First-principles data

At the rev-vdW-DF2 level, MoCl4 adsorbed on Mo(110) with an O precoverage of 6.2 nm⁻² (lateral cell area: 1.12 nm²) (remark: the layer rearranges into a higher form than its reference, and a lower one may exist; it may split as it lands) shows a net Bader charge of the adsorbate of -1.34 e, an adsorption-induced work function change of 0.00 eV and a highest harmonic vibrational frequency of the adsorbate of 303 cm-1.
At the transition-state theory on RPBE//r²SCAN+rVV10 level, the reaction O-H* + O-AlEt2* → (O)2AlEt* + C2H6 (later ligand exchange; following O-H* + AlEt3 → O-AlEt2* + C2H6; the grafted Al is bonded to one O and one OH of the surface) on hydroxyl-terminated α-Al2O3(0001), 15.3 bridging OH per nm² (lateral cell area of 1.37 nm²) (remark: r2SCAN+rVV10 missed its lab check on barriers) shows a log10(k/s⁻¹) at 100 °C of 4.7, a log10(k/s⁻¹) at 200 °C of 6.5, a log10(k/s⁻¹) at 300 °C of 7.7 and a log10(k/s⁻¹) at 400 °C of 8.5.
At the r²SCAN+rVV10 with HSE06 band edges level, Re on Zn's site in ZnTe (F-43m) (remark: a further charge may be stable; a charge may not be stable) shows a highest stable charge state of 2 e.
According to RPBE, Au self-diffusion along the Σ5 (310)[001] symmetric tilt grain boundary in fcc Au (remark: the same calculation in r2SCAN missed its lab check; may depend on the cell's width) has an E_m(V_Au) along [1-30] of 0.32 eV.